1. regular As-As bond near the Al₂O₃/As-terminated In₀.₅Ga₀.₅As(001) interface, 1.2 Å into the In0.5Ga0.5As from interface 1, the upper As-terminated (001) face of In0.5Ga0.5As against Al2O3, total charge 0, reaction: among the atoms of As-As + NH3, a step that breaks As-Al, O-Al and N-H and forms As-H: HISS (remark: one path at one site in one model; a more direct path may be much lower; the reactants have a lower arrangement; not checked against measurements) forward activation energy 1.29 eV
2. bilayer of PtSSe (Se-Pt-S from the bottom) on PtSSe (S-Pt-Se from the bottom) midway between AbC AbC and AbC BcA stacking, stacking listed bottom to top, anions in uppercase: rev-vdW-DF2 (remark: not checked against measurements; sensitive to the choice of valence shells) ΔE_stack vs. AbC AbC 29.67 meV per unit cell, perpendicular distance between facing atomic planes of neighbouring layers 3.151 Å
3. CoCl adsorbed on the CH₃-precovered Si-terminated CoSi₂(111) surface (5.4 CH₃/nm²), periodic surface cell of 1.12 square nanometres: optB88-vdW//rev-vdW-DF2 (remark: the same calculation in rev-vdW-DF2 missed its lab check on clean surfaces; the surface itself rearranges) formation energy relative to Co(s), HCl(g) and H₂(g) -1.53 eV, adsorption energy difference from the bare surface (positive if weaker) -0.36 eV
4. amorphous In-Ga mixed oxide with a molar In-to-Ga ratio of 2:1, In atom (bonded to 7 O; 3.79 Å from the defect) at an O vacancy holding two H (charge 0; as two H on metals; the missing O was bonded to 2 In and 2 Ga; nearest metals In at 1.9 Å, Ga at 2.1 Å, In at 2.1 Å, Ga at 2.9 Å and Ga at 3.4 Å): DFT (r2SCAN) (remark: not checked against measurements; a learned potential made the glass; includes a lasting rearrangement of the glass; with the core hole its sign may differ) initial-state In 1s core-level shift (CLS) from the mean In binding energy in the defect-free film -0.07 eV, In 1s binding energy shift in the initial-state approximation, relative to the same atom without the defect 0.09 eV